| Compound | Symmetry | System | Theory | Remark | Result |
|---|---|---|---|---|---|
| Cr2Rh5Pt | I4/mmm | - | PET-OMat-S (machine-learned potential) | without LO-TO splitting | highest-frequency Γ mode without LO–TO splitting 260 cm-1 |
| TaSeS | R3m | ordered, space group R3m, 15% unlike pairs | LDA | doubtful: it includes the strain energy of another functional's geometry | ΔEf -1.0 eV/atom |